Computed values

Crystal; System; Method; Remark; Result
a-Si3N4 slab terminated by NH2 (4.3 nm⁻²) and NH (4.3 nm⁻²); reaction Ru(tmm)(CO)3 → Ru(tmm)(CO)2* + CO (Ru(tmm)(CO)3 = tricarbonyl(trimethylenemethane)ruthenium), 10 Pa gas pressure, 1.16 nm² cell; transition-state theory on rev-vdW-DF2//r²SCAN+rVV10; "this method missed its lab check on sticking probabilities; its edge-sharing tetrahedra may be unusually reactive; one patch of a glass that a learned potential made; the slab has a lower form"; "log10 of the net turnover frequency in s⁻¹ at 150 °C, neglecting competing reactions -12.6; log10 of the net turnover frequency in s⁻¹ at 250 °C, neglecting competing reactions -10.3; log10 of the net turnover frequency in s⁻¹ at 350 °C, neglecting competing reactions -8.6; log10 of the net turnover frequency in s⁻¹ at 450 °C, neglecting competing reactions -7.4"
methylated amorphous SiO2 with 2.8 Si-CH3/nm² and 1.4 OH/nm² (model of SiOCH); reaction Mo(cht)(CO)3 → Mo(cht)(CO)2* + CO (Mo(cht)(CO)3 = tricarbonyl(cycloheptatriene)molybdenum), 10 Pa gas pressure, 1.45 nm² cell; transition-state theory on ωB97M-V//r²SCAN+rVV10; "r2SCAN+rVV10 missed its lab check on sticking probabilities; one patch of a glass that a learned potential made; the slab may have a lower form; with estimated vibrations"; "log10 of the net turnover frequency in s⁻¹ at 150 °C, neglecting competing reactions -11.1; log10 of the net turnover frequency in s⁻¹ at 250 °C, neglecting competing reactions -9.3; log10 of the net turnover frequency in s⁻¹ at 350 °C, neglecting competing reactions -8.0; log10 of the net turnover frequency in s⁻¹ at 450 °C, neglecting competing reactions -7.0"
bare ruthenium(0001); "reaction [CH3S]* + Ru(tmm)(CO)3 → [CH3S]Ru(tmm)(CO)2* + CO (Ru(tmm)(CO)3 = tricarbonyl(trimethylenemethane)ruthenium) at a full inhibitor layer of methanethiol (bound by MeSH → CH3S* + ½ H2; 6.3 per nm²), less one molecule per cell,, 10 Pa gas pressure, 1.57 nm² cell"; transition-state theory on r²SCAN+rVV10; "not checked against measurements; a spectator ligand has slipped on or left its metal; from a constrained structure, not a true saddle; the product can fall back, so it assumes a further step that takes 1 s; the separated products may be too high; with estimated vibrations"; "log10 of the net turnover frequency in s⁻¹ at 150 °C, neglecting competing reactions -5.4; log10 of the net turnover frequency in s⁻¹ at 250 °C, neglecting competing reactions -6.2; log10 of the net turnover frequency in s⁻¹ at 350 °C, neglecting competing reactions -5.2"
bare W(110); "reaction AlMe3 → C3H8Al* + H* (by C-H scission; AlMe3 = trimethylaluminium) at a full inhibitor layer of acetic acid (bound by AcOH → C2H3O2* + ½ H2; 7.4 per nm²), less one molecule per cell,, 1.48 nm² cell, gas at 10 Pa"; transition-state theory on r²SCAN+rVV10; "not checked against measurements; assumes that the H is carried off; the inhibitors move aside, over an unknown barrier; with estimated vibrations"; "log10 of the net turnover frequency in s⁻¹ at 150 °C, neglecting competing reactions -4.6; log10 of the net turnover frequency in s⁻¹ at 250 °C, neglecting competing reactions -4.1; log10 of the net turnover frequency in s⁻¹ at 350 °C, neglecting competing reactions -3.8"
bare TiN(100) slab; "reaction Mo(PhEt)2 → Mo(PhEt)* + PhEt* (Mo(PhEt)2 = bis(ethylbenzene)molybdenum) at a full inhibitor layer of pyridine (bound by pyridine → C5H4N* + ½ H2; 4.5 per nm²), less one molecule per cell,, 10 Pa gas pressure, 1.78 nm² cell"; transition-state theory on optB88-vdW//r²SCAN+rVV10; "not checked against measurements; a structure isn't fully relaxed; from a constrained structure, not a true saddle; the final products' energy is unknown; with estimated vibrations"; "log10 of the net turnover frequency in s⁻¹ at 150 °C, neglecting competing reactions -53.9; log10 of the net turnover frequency in s⁻¹ at 250 °C, neglecting competing reactions -43.9; log10 of the net turnover frequency in s⁻¹ at 350 °C, neglecting competing reactions -37.1"
amorphous Si2N2O (1.7 NH2/nm², 3.4 OH/nm², 3.4 NH/nm²); reaction O-H* + GeCl4 → O-GeCl3* + HCl, 10 Pa gas pressure, 1.18 nm² cell; transition-state theory on r²SCAN+rVV10; "this method missed its lab check on sticking probabilities; includes a surface proton's move; its edge-sharing tetrahedra may be unusually reactive; one patch of a glass that a learned potential made; the adsorbed by-product has given its proton to another atom; the slab has a lower form; with estimated vibrations"; "log10 of the net turnover frequency in s⁻¹ at 150 °C, neglecting competing reactions -1.6; log10 of the net turnover frequency in s⁻¹ at 250 °C, neglecting competing reactions -1.5; log10 of the net turnover frequency in s⁻¹ at 350 °C, neglecting competing reactions -1.4; log10 of the net turnover frequency in s⁻¹ at 450 °C, neglecting competing reactions -1.3"
bare copper(111); "reaction C4H10O3P* + H2O → BuPO3H2 + OH* at a full inhibitor layer of butylphosphonic acid (bound by BuPO3H2 → PC4H10O3* + ½ H2; 5.4 per nm²), 10 Pa gas pressure, 1.48 nm² cell"; transition-state theory on r²SCAN+rVV10; "this method missed its lab check on layers' densities and losses; includes a rearrangement of the surface; other bonds change too"; "log10 of the net turnover frequency in s⁻¹ at 150 °C, neglecting competing reactions -11.0; log10 of the net turnover frequency in s⁻¹ at 250 °C, neglecting competing reactions -7.2; log10 of the net turnover frequency in s⁻¹ at 350 °C, neglecting competing reactions -4.6; log10 of the net turnover frequency in s⁻¹ at 450 °C, neglecting competing reactions -3.1"
amorphous HfO2 surface bearing 6.7 OH groups per nm²; "reaction O-H* + HfCp2Cl2 → O-Hf(C5H5)2Cl* + HCl (HfCp2Cl2 = dichlorobis(cyclopentadienyl)hafnium) at a full inhibitor layer of butanethiol (bound by BuSH + OH* → C4H9S* + H2O; 3.3 per nm²), less one molecule per cell,, 10 Pa gas pressure, 1.19 nm² cell"; transition-state theory on optB88-vdW//r²SCAN+rVV10; "not checked against measurements; from a constrained structure, not a true saddle; one patch of a glass that a learned potential made; with estimated vibrations"; "log10 of the net turnover frequency in s⁻¹ at 150 °C, neglecting competing reactions 4.1; log10 of the net turnover frequency in s⁻¹ at 250 °C, neglecting competing reactions 4.1; log10 of the net turnover frequency in s⁻¹ at 350 °C, neglecting competing reactions 4.0"
bare Mo(110); "reaction MoO2Cl2 → MoO2Cl* + Cl* at a full inhibitor layer of acetylacetone (enol) (bound by Hacac → C5H7O2* + ½ H2; 3.3 per nm²), 1.54 nm² cell, gas at 10 Pa"; transition-state theory on optB88-vdW//r²SCAN+rVV10; "not checked against measurements; an unconfirmed saddle; the adsorbed precursor is ionized, so this holds only at about one per cell; the product can fall back, so it assumes a further step that takes 1 s; with estimated vibrations"; "log10 of the net turnover frequency in s⁻¹ at 250 °C, neglecting competing reactions -19.2; log10 of the net turnover frequency in s⁻¹ at 400 °C, neglecting competing reactions -18.1; log10 of the net turnover frequency in s⁻¹ at 550 °C, neglecting competing reactions -17.4"
amorphous Al2O3 with 7.2 OH per nm²; reaction GeH4 → GeH3* + H* (with the H going to the surface's O), 1.11 nm² cell, gas at 10 Pa; transition-state theory on optB88-vdW//r²SCAN+rVV10; "r2SCAN+rVV10 missed its lab check on sticking probabilities; includes a surface proton's move; one patch of a glass that a learned potential made; the product can fall back, so it assumes a further step that takes 1 s; the slab has a lower form; with estimated vibrations"; "log10 of the net turnover frequency in s⁻¹ at 150 °C, neglecting competing reactions -13.3; log10 of the net turnover frequency in s⁻¹ at 250 °C, neglecting competing reactions -13.0; log10 of the net turnover frequency in s⁻¹ at 350 °C, neglecting competing reactions -12.8; log10 of the net turnover frequency in s⁻¹ at 450 °C, neglecting competing reactions -12.6"
bare cobalt(0001); "reaction Ru(EtCp)2 → C14H17Ru* + H* (by C-H scission; Ru(EtCp)2 = bis(ethylcyclopentadienyl)ruthenium) at a full inhibitor layer of butanal (bound by butanal → C4H7O* + ½ H2; 6.1 per nm²), 10 Pa gas pressure, 1.47 nm² cell"; transition-state theory on r²SCAN+rVV10; "not checked against measurements; a structure isn't fully relaxed; from a constrained structure, not a true saddle; the final products' energy is unknown; the inhibitors move aside, over an unknown barrier; with estimated vibrations"; "log10 of the net turnover frequency in s⁻¹ at 150 °C, neglecting competing reactions -46.4; log10 of the net turnover frequency in s⁻¹ at 250 °C, neglecting competing reactions -37.8; log10 of the net turnover frequency in s⁻¹ at 350 °C, neglecting competing reactions -31.9"
Si0.5Ge0.5(100)-2×1 surface with one hydrogen atom bonded to each end of every dimer; reaction Si-H* + SiH3Me → Si-SiH2Me* + H2 (SiH3Me = methylsilane), 10 Pa gas pressure, 1.22 nm² cell; transition-state theory on ωB97M-V//r²SCAN+rVV10; "r2SCAN+rVV10 missed its lab check on sticking probabilities; one random arrangement of the alloy; other bonds change too; with estimated vibrations"; "log10 of the net turnover frequency in s⁻¹ at 150 °C, neglecting competing reactions -25.7; log10 of the net turnover frequency in s⁻¹ at 250 °C, neglecting competing reactions -20.6; log10 of the net turnover frequency in s⁻¹ at 350 °C, neglecting competing reactions -17.1; log10 of the net turnover frequency in s⁻¹ at 450 °C, neglecting competing reactions -14.5"
amorphous Ta2O5 surface bearing 4.7 OH groups per nm²; reaction OH* + BuPO3H2 → O2P(OH)Bu* + H2O (BuPO3H2 = butylphosphonic acid), 10 Pa gas pressure, 1.27 nm² cell; transition-state theory on HSE06-D3(BJ)//r²SCAN+rVV10; "r2SCAN+rVV10 missed its lab check on sticking probabilities; a higher saddle may lie on the way; a lower path may exist; one patch of a glass that a learned potential made; the slab has a lower form; with estimated vibrations"; "log10 of the net turnover frequency in s⁻¹ at 150 °C, neglecting competing reactions 2.6; log10 of the net turnover frequency in s⁻¹ at 250 °C, neglecting competing reactions 4.3; log10 of the net turnover frequency in s⁻¹ at 350 °C, neglecting competing reactions 4.3; log10 of the net turnover frequency in s⁻¹ at 450 °C, neglecting competing reactions 4.2"
clean C54-TiSi2(001); "reaction BuSH → SBu* + H* (by S-H scission; BuSH = butanethiol), 10 Pa gas pressure, 1.57 nm² cell"; transition-state theory on optB88-vdW//r²SCAN+rVV10; "r2SCAN+rVV10 missed its lab check on sticking probabilities; assumes that the H is carried off; the slab has a lower form"; "log10 of the net turnover frequency in s⁻¹ at 150 °C, neglecting competing reactions 4.4; log10 of the net turnover frequency in s⁻¹ at 250 °C, neglecting competing reactions 4.4; log10 of the net turnover frequency in s⁻¹ at 350 °C, neglecting competing reactions 4.3; log10 of the net turnover frequency in s⁻¹ at 450 °C, neglecting competing reactions 4.3"
AlN(0001) surface terminated by NH2 on three quarters of the top Al and by NH3 on the remaining quarter; "reaction N-H* + Ru(tmm)(CO)3 → N-Ru(CO)3(tmm·H)* (with one of the surface's NH2 pulled off it and onto the Ru in the product's settled form, so that the unit has no bond to the surface; Ru(tmm)(CO)3 = tricarbonyl(trimethylenemethane)ruthenium), 10 Pa gas pressure, 1.00 nm² cell"; transition-state theory on HSE06-D3(BJ)//r²SCAN+rVV10; "r2SCAN+rVV10 missed its lab check on sticking probabilities; a lower path may exist; a product has no bond to the surface, and might desorb; other bonds change too; the polar slab has an unscreened field; the product can fall back, so it assumes a further step that takes 1 s; with estimated vibrations"; "log10 of the net turnover frequency in s⁻¹ at 150 °C, neglecting competing reactions -31.6; log10 of the net turnover frequency in s⁻¹ at 250 °C, neglecting competing reactions -28.1; log10 of the net turnover frequency in s⁻¹ at 350 °C, neglecting competing reactions -25.6; log10 of the net turnover frequency in s⁻¹ at 450 °C, neglecting competing reactions -23.8"